Simulation summary

Calculations on Cs6OTe2 (#164) with r²SCAN+D4 yield a static dielectric constant of 10.